DFT results

With DFT-HSE06, we obtain for $\mathrm{Cl_{i}}$ in rutile TiO$_{2}$ in P4$_{2}$/mnm (μ$_{i}$ = μ$_{i}$(pure element) for every species) (remark: a lower state may be missing; the guest may have taken a host atom's site; not checked against measurements) a formation energy with Fermi level in mid gap of 4.60 eV, a most stable charge with Fermi level in mid gap of 1 e, a formation energy with Fermi level at valence band top (charge +1) of 2.90 eV and a formation energy with Fermi level at valence band top (charge -1) of 6.78 eV.